First-principles data

Task: estimate the r²SCAN+rVV10 result for a Cl atom (in Cl4Mo; bonded to Mo, and to 2 Ni of the surface; one of 2 alike) of the adsorbed product of the step MoCl5 → MoCl4* + Cl* on clean (111) surface of nickel (coverage 1.20 × 10¹⁴ cm⁻²) (remark: the product may have lower forms).
Answer: interatomic distance between bonded Cl and Mo atoms 2.46 Å, shortest adsorbate–surface Cl–Ni distance 2.38 Å, max. Cl-Ni bond length (adsorbate-substrate) 2.58 Å and vertical offset Δz from the highest non-H atom of the pre-adsorption surface 2.2 Å

Task: estimate the r²SCAN+rVV10 result for a Cl atom (in ClMo; bonded to Mo, and to 3 Ta of the surface) of reacted MoO2Cl2 (split into ClMo (on Ta), 2 × O (on Ta) and Cl (on Ta)) on bare θ-TaN(0001), ending in Ta (coverage 1.12 × 10¹⁴ cm⁻²) (remark: the surface is metastable, as it has a lower form; other products may be lower).
Answer: interatomic distance between bonded Cl and Mo atoms 2.58 Å, shortest adsorbate–surface Cl–Ta distance 2.51 Å, max. Cl-Ta bond length (adsorbate-substrate) 2.62 Å and vertical offset Δz from the highest non-H atom of the pre-adsorption surface 1.9 Å

Q: What does r²SCAN+rVV10 give for a Cl atom (in ClMoO2; bonded to Mo, and to Zn of the surface) of reacted MoO2Cl2 (split into ClMoO2 (on O and Zn) and Cl (on Zn)) on pristine wurtzite ZnO(10-10) (coverage 0.75 × 10¹⁴ cm⁻²) (remark: other products may be lower)?
A: The interatomic distance between bonded Cl and Mo atoms is 2.65 Å, the Cl(adsorbate)-Zn(surface) bond distance is 2.21 Å and the vertical offset Δz from the highest non-H atom of the pre-adsorption surface is 2.1 Å.